AgNaCsH3 [No. 11]
functional: r2SCAN shifted to the HSE06 gap
zero-frequency electronic refractive index: 1.88
ε_inf: 3.55
n(589 nm): 2.00
static electronic birefringence: 0.136
Δn(589 nm): 0.221
Abbe no.: 9.2

C11H9ClCuN9 [No. 11]
functional: r2SCAN+rVV10
me*[010]: 2.3 mₑ
electron effective mass along [100]: 15 mₑ